GGA-PBEsol predicts that a neutral missing Si atom (next to 1 Ge, 5 Mo and 3 Ti) in Ge$_3$Mo$_5$Si$_3$Ti$_5$ in Cm, #8 (32-atom supercell, referenced to the pure elements) has a defect formation energy of 2.76 eV.
BLYP gives a neutral missing Al atom (site 1 of 2) in Al$_4$CoIrNi$_2$ in I4mm, #107 (32-atom supercell, referenced to the pure elements) (remark: doubtful: it includes the strain energy of another functional's geometry) a defect formation energy of 1.48 eV.
HSE06 hybrid DFT predicts that a neutral missing Ir atom (8-fold site) in Ga$_2$Ir$_3$La$_3$ in P2$_1$/m, #11 (32-atom supercell, referenced to the pure elements) (remark: doubtful: it includes the strain energy of another functional's geometry) has a defect formation energy of 1.33 eV.
PET-OMat-S (machine-learned potential) predicts that a neutral Mn vacancy (4-fold site) in FeMn2S4 in Cm (28-atom cell, from the pure elements) (remark: doubtful) has a defect formation energy of 0.85 eV.
HSE06 hybrid DFT predicts that a neutral Mg-on-Ir antisite (14-fold site) in AsB$_2$Ir$_5$Mg$_2$ in P4/mbm, #127 (40-atom supercell, referenced to the pure elements) (remark: doubtful: it includes the strain energy of another functional's geometry) has a defect formation energy of 1.20 eV.
r2SCAN+SOC gives neutral H in an interstitial position in ordered Hf$_{0.8}$Zr$_{0.2}$C in I4/mmm, #139 (50-atom supercell, referenced to the pure elements) (remark: doubtful: it includes the strain energy of another functional's geometry) a defect formation energy of 0.79 eV.
GGA-PBEsol gives a neutral Hf-on-Ta antisite in HfN$_6$Nb$_3$Ta$_2$ in P-6m2, #187 (48-atom supercell, referenced to the pure elements) a defect formation energy of -1.00 eV.
GGA-PBEsol gives a neutral Y vacancy in YMnSi in Pnma (24-atom cell, from the pure elements) a defect formation energy of 3.73 eV.
MS-B86bl gives a neutral missing Si atom (site 4 of 4) in NbSi$_8$W$_3$ in P4/mmm, #123 (48-atom supercell, referenced to the pure elements) (remark: doubtful: it includes the strain energy of another functional's geometry) a defect formation energy of 2.91 eV.
optB86b-vdW predicts that a neutral Mg-on-Rh antisite (14-fold site) in MgZr3Rh4 in R-3m (32-atom cell, from the pure elements) (remark: doubtful: it includes the strain energy of another functional's geometry) has a defect formation energy of 1.64 eV.
GGA-PBEsol gives a neutral Hf-on-Ba antisite in Ba$_2$FeHfO$_6$ in Fm-3m, #225 (30-atom supercell, referenced to the pure elements) (remark: doubtful: the cells may be in different spin or electronic states, so their differences needn't come from the stated change) a defect formation energy of -0.14 eV.
PET-OMAD-S (machine-learned potential) predicts that a neutral missing In atom (site 5 of 5) in GaIn$_5$PSb$_5$ in Cm, #8 (36-atom supercell, referenced to the pure elements) has a defect formation energy of 1.84 eV.
r2SCAN meta-GGA predicts that a neutral missing La atom (14-fold site) in CoLa$_6$Te$_2$ in P31m, #157 (27-atom supercell, referenced to the pure elements) has a defect formation energy of 1.55 eV.
GGA-PBEsol predicts that a neutral Ta-on-Mo antisite (site 5 of 5) in Mo$_5$TaW in I4mm, #107 (35-atom supercell, referenced to the pure elements) has a defect formation energy of -0.04 eV.
HSE06 hybrid DFT gives a neutral missing Pb atom (site 2 of 4) in Pb$_8$S$_4$Se$_3$Te in P-1, #2 (32-atom supercell, referenced to the pure elements) (remark: doubtful: it includes the strain energy of another functional's geometry) a defect formation energy of 2.56 eV.
PET-OMat-S (machine-learned potential) gives a neutral missing Hf atom (site 2 of 3) in C$_4$Hf$_3$Ti$_2$W$_3$ in P3m1, #156 (48-atom supercell, referenced to the pure elements) a defect formation energy of 4.24 eV.